- ZrB2 (space group P6/mmm), Nb on Zr's site: r2SCAN (remark: not checked against measurements; may not be converged with the cell's size) solution energy (against bulk Nb and bulk Zr) 0.90 eV